Computed values

ωB97X-D3(BJ) gives gaseous TaCl2(OH)⁺ (doublet, cation of: dichloro(hydroxo)tantalum) a center–ligand internuclear distance R(Ta–Cl) of 2.215 Å, a Ta–O distance of 1.807 Å, a Cl–Ta–Cl angle of 121 degrees and a Cl–Ta–O angle of 120 degrees.